Computed values

crystal & symmetry & system & theory & remark & result \\
\hline
clean β-Si$_3$N$_4$(0001) slab & - & Al atom (bonded to 3 C, and to N of the surface) of intact adsorbed AlEt3, coverage 0.67 × 10¹⁴ cm⁻² & HSE06 ΔSCF on r2SCAN+rVV10 geometries & not checked against measurements; the surface is metastable, as it has a lower form; at best metastable, as a reacted form is lower & core-level Al 2p3/2 binding-energy shift (relative to Al bonded to 3 C in gaseous AlEt3) 0.46 eV \\
bare monoclinic HfO2(001) & - & Si atom (bonded to N and 3 C) of intact adsorbed SiMe3(NMe2), coverage 0.95 per nm² & HSE06 ΔSCF on r2SCAN+rVV10 geometries & its lab check passed, but had no case like this; the surface is metastable, as it has a lower form; a bond of the surface opens & core-level Si 2p3/2 binding energy (from the vacuum level of the adsorbate-free surface, calibrated to one measured line) 106.58 eV \\
amorphous In-Ga-Zn-O (In:Ga:Zn = 2:3:1) & - & O atom (of a hydroxyl; neighbours Ga at 2.00 Å (which has 4 O), In at 2.28 Å (5 O), Zn at 2.37 Å (5 O); H at 0.974 Å; 0.97 Å from the defect) at interstitial H (charge +1; as a hydroxyl; nearest metals Ga at 2.4 Å, Zn at 2.8 Å, In at 2.8 Å, In at 3.4 Å and In at 3.5 Å), broadening of 1 eV, energy axis shifted so the ZnO peak matches experiment & LAK with a full core hole on r2SCAN geometries & such values missed their lab check; a learned potential made the glass & onset of the O K-edge absorption (where the cross-section reaches 0.25 Mb) 533.59 eV; centroid of the O K-edge absorption (over 528 to 548 eV) 538.99 eV; peak energy of the O K-edge absorption (the only peak) 535.7 eV \\
hafnium silicide HfSi$_2$ & Cmcm & C49-type, c < a < b, uniaxial tensile stress along [100], other stress components zero & r²SCAN & past the first instability in r2SCAN & lowest phonon frequency (over a small supercell's wavevectors without the translations, negative if imaginary, at 12.5% tensile strain) -2.86 THz; lowest phonon frequency (over a small supercell's wavevectors without the translations, negative if imaginary, at 20% tensile strain) -5.96 THz \\